formula	symmetry	system	method	remark	specific surface energy [J/m2]
titanium monosilicide (TiSi)	#65	(010)-oriented surface, 4.1 Å thick film	PW91	doubtful: it includes the strain energy of another functional's geometry	0.97